Simulation summary

ordered W₀.₅Mo₀.₅S₂, neutral Mo monovacancy (V_Mo) in a sheet, supercell size: 24 atoms
functional: SCAN+rVV10
valence band maximum below the vacuum level: 5.95 eV

AlPSiS, 2D sheet
functional: GAM
remark: doubtful
valence band maximum below the vacuum level: 6.31 eV